Simulation summary

When SnMgSr (P6̄2m) is calculated with r2SCAN, the L* value is 81, the CIELAB red-green coordinate a* is 3, the colour coordinate b* is 2 and the chroma (C*ab) is 3.
When ordered SrGa₀.₅Al₀.₅ (P2₁/m) is calculated with r2SCAN, the ρλ along the worst axis is 37.1 ×10⁻¹⁶ Ω m².
When HgPbTl₂Cl₄ (C2/m) is calculated with r2SCAN+rVV10, the effective mass of electrons along the crystallographic b axis is 0.34 m_e, the electron mass in a direction 18° away from the perpendicular to the b–c plane is 0.36 m_e and the me* (18° from [001]) is 0.53 m_e.
We ran r2SCAN + spin-orbit coupling on RhCo₄Zr (F4̄3m) and found that its spin-only magnetisation is 1.08 T.
When Mn2CrGeSe6 (R3) is calculated with r2SCAN, the volume magnetization μ0M is 0.57 T and the DOS spin polarization at EF is 49 %.
We ran r2SCAN on Ga₂AuMg₃YGd₂ (Amm2) and found that its occupation n_5d per Au atom is 9.7, its centroid of the occupied Au 5d PDOS (EF = 0) is -5.01 eV, its occupation n_4s per Ga atom is 1.3, its centroid of the occupied Ga 4s PDOS (EF = 0) is -6.06 eV, its occupation n_4p per Ga atom is 2.9 and its centroid of the occupied Ga 4p PDOS (EF = 0) is -1.46 eV.
We ran r2SCAN+rVV10 on the 237Np Mössbauer spectrum of Na4Ac3NpS8 (R-3m) and found that its δIS (Np, rel. to NpAl₂) is 24 mm/s.
When InAu₂La₈ (C2/m) is calculated with r2SCAN, the ρλ along the worst axis is 48.1 ×10⁻¹⁶ Ω m².
When LiNiPdF6 (P42nm) is calculated with r2SCAN+U, the density of states effective mass for electrons is 6.4 m_e, the NC (300 K) is 4.1e+20 cm⁻³, the separation between the lowest conduction band and the next one of the same spin is 0.00 eV, the hole density-of-states effective mass is 28 m_e, the effective density of states in the valence band at 300 K is 3.8e+21 cm⁻³ and the energy separation to the next valence band of the same spin is 0.00 eV.
When Ni₃Sr (R3̄m) is calculated with r2SCAN, the free-carrier plasma frequency is 3.97 eV, the root mean square (RMS) electron velocity on the Fermi surface is 3.54 ×10⁵ m/s, the ρ0λ product is 13.9 ×10⁻¹⁶ Ω m², the minimum unscreened plasma frequency is 1.90 eV, the ħω_p (max) is 4.68 eV and the ρ × λ (best axis) is 9.91 ×10⁻¹⁶ Ω m².
We ran r2SCAN on Au₃Pt₂Sc₃ (P6̄2m) and found that its mean Sc Bader volume is 10.3 Å^3, its mean Pt Bader volume is 23.3 Å^3 and its mean Au Bader volume is 23.5 Å^3.
When RbHgPdBr5 (C2/c) is calculated with r2SCAN+rVV10, the average Bader charge of Rb is 0.86 e, the average Bader charge of Hg is 0.66 e, the average Bader charge of Pd is 0.52 e and the average Bader charge of Br is -0.41 e.
When La-327-2222 (Cmcm) is calculated with HSE06, the calculated band gap in one spin channel is 4.17 eV.
When V₂TaRbO₈ (Pnma) is calculated with r2SCAN, the energy separation between the two highest valence bands is 0.00 eV.
When IrRh₄Ni₃ (C2/m) is calculated with r2SCAN, the volume is 12.8 Å³ per atom.
When VNbSr₄O₈ (Cmmm) is calculated with r2SCAN+U, the band gap pressure coefficient is -16.8 meV/GPa, the calculated derivative of the band gap with respect to ln V is 2.23 eV, the calculated direct-gap volume deformation potential aV is 1.47 eV, the fractional change in magnetic moment per fractional change in volume is 0.33 and the bulk modulus B is 133 GPa.